DFT (PBEsol) run on Sc4AsSe4 [I4/m], (001) surface, 10.8 Å film finished: density of states within about 0.2 eV of the Fermi energy = 0.263 states/eV per atom
DFT (PBEsol) run on ordered Sn0.5Ge0.5(001) surface [Pmma], H-terminated 12.3 Å slab finished: density of states within about 0.2 eV of the Fermi energy = 0.058 states/eV per atom, surface energy referenced to the bulk and molecular H2 = 0.777 J/m²
r2SCAN meta-GGA run on Zr4InC2S(11-20) surface [P-6m2], 6.7 Å slab finished: density of states within about 0.2 eV of the Fermi energy = 0.546 states/eV per atom
DFT-LDA run on chrome carbide (Cr3C2) [Cmcm], (110) slab, 10.7 Å slab finished: density of states within about 0.2 eV of the Fermi energy = 0.871 states/eV per atom
v2-sregTM run on SrLa2Ag [P4mm] finished: density of states within about 0.2 eV of the Fermi energy = 1.318 states/eV per atom
DFT (PBEsol) run on YRuSn3(100) surface [I4mm], 4.7 Å slab (remark: doubtful: the cells may differ in a second way, such as a distortion that only some of them made, so their differences needn't come from the stated change) finished: density of states within about 0.2 eV of the Fermi energy = 0.568 states/eV per atom
DFT (PBEsol) run on CrCoP(001) surface [Pnma], 6.6 Å slab finished: density of states within about 0.2 eV of the Fermi energy = 0.704 states/eV per atom, spin polarisation of the electronic states near the Fermi level = 17.74 %, largest atomic spin magnetic moment = 2.612 μ_B
DFT (PBEsol) run on V2Ru(0001) surface [P-3m1], 13.3 Å slab finished: density of states within about 0.2 eV of the Fermi energy = 0.949 states/eV per atom
HSE06 hybrid DFT run on MnCuGa, (11-20)-oriented film, thickness ≈ 8 Å, Li substituted for the outermost Cu finished: density of states within about 0.2 eV of the Fermi energy = 0.287 states/eV per atom, spin polarisation of the electronic states near the Fermi level = -23.16 %, largest atomic spin magnetic moment = 4.081 μ_B
HSE06 hybrid DFT run on ScIrAl2, (001)-oriented film, film thickness ~14 Å, plane indexed on the ordered lattice finished: density of states within about 0.2 eV of the Fermi energy = 0.418 states/eV per atom
HSE06 hybrid DFT run on Au8AgZn6(0001) surface [R-3], 10.6 Å slab finished: density of states within about 0.2 eV of the Fermi energy = 0.246 states/eV per atom
r2SCAN meta-GGA run on CrIrNi, (010)-oriented film, ~8 Å thick, indexed on the ordered crystal's axes, outermost Cr replaced by Mn (remark: doubtful) finished: density of states within about 0.2 eV of the Fermi energy = 0.892 states/eV per atom, spin polarisation of the electronic states near the Fermi level = 29.30 %, largest atomic spin magnetic moment = 3.655 μ_B
DFT (PBEsol) run on CaLaPt4In2 [P-6m2] finished: density of states within about 0.2 eV of the Fermi energy = 0.419 states/eV per atom
HSE06 hybrid DFT run on Ag8Cu(0001) surface [P-31m], 6.9 Å slab (remark: doubtful) finished: density of states within about 0.2 eV of the Fermi energy = 0.235 states/eV per atom
DFT (PBEsol) run on Ti2Co2Cu [P4/mbm] finished: density of states within about 0.2 eV of the Fermi energy = 0.841 states/eV per atom
r2SCAN meta-GGA run on MgZrZn2(110) surface [Fm-3m], 6.9 Å slab finished: density of states within about 0.2 eV of the Fermi energy = 0.536 states/eV per atom